DFT results

At the AM05 level, trigonal YScCSe (P-3m1) shows an atomic volume of 17.8 Å³/atom.